| Compound | Space group | System | Method | Shortest Br-Ni distance [Å] | Shortest Br-Al distance [Å] | Distance of Br from the nearest ideal Al site [Å] |
|---|---|---|---|---|---|---|
| NiAl (nickel monoaluminide) | No. 221 | Brᵢ, most favorable position, Br surrounded by 4 Ni and 4 Al atoms | r2SCAN meta-GGA | 2.18 | 2.22 | 1.52 |